Computed values

With SevenNet-0 (machine-learned potential), we obtain for Ta8HfVB12 (C2/m) an atomic volume of 11 Å^3/atom.